Task: estimate the LAK ΔSCF on r2SCAN geometries result for an O atom (bonded to 2 Si at 1.60 to 1.63 Å with an angle of 135°; 3.6 Å into the amorphous SiO2 from the electrode's outer plane) in a stack of TiN(001)/a-SiO2/TiN(001) stack with 1.7 extra O atoms per nm² (remark: atoms' shifts narrowly missed their lab check; one small model of the interface; the shift's zero is unsure by a few tenths of an eV).
Answer: O 1s core-level shift with respect to the mean binding energy in a-SiO2 3–5.5 Å from the metal 0.24 eV

Q: What does HSE06 ΔSCF give for an O atom (bonded to 2 Si at 1.77 to 1.79 Å and 1 Al at 1.91 Å; 4.6 Å from the defect's centre; 0.4 Å into the amorphous Al2O3 from the interface) at an O vacancy (charge +2; 0.6 Å into the amorphous Al2O3 from the interface) in a stack of non-crystalline Al2O3 layer over a non-crystalline SiO2 underlayer (remark: atoms' shifts narrowly missed their lab check; one small model of the interface)?
A: The O 1s BE shift (reference: mean peak position inside the amorphous Al2O3, defect absent) is 3.04 eV.